Calculations on an In atom (bonded to 5 O; 3.84 Å from the defect) at an O vacancy holding one H (charge -1; as H on metal; the missing O was bonded to 1 In, 2 Ga and 1 Zn; nearest metals Zn at 1.8 Å, Ga at 2.2 Å, Ga at 2.4 Å, In at 2.5 Å and Ga at 2.9 Å) in amorphous InGaZnO$_4$ with LAK on r2SCAN geometries (remark: such values missed their lab check, which had only other elements; a learned potential made the glass; it may ionize in a larger cell; metals trap two of the electrons, and in HSE06 such forms are almost never as stable as charge +1; includes a lasting rearrangement of the glass) yield a quadrupole coupling C_Q of ¹¹⁵In of 257 MHz.